Within r²SCAN with HSE06 band edges, the ZnTe (001)–TaPd2 interface (remark: this method failed its lab check) is found to have a φ_Bn of 1.32 eV and a φ_Bp of 0.64 eV.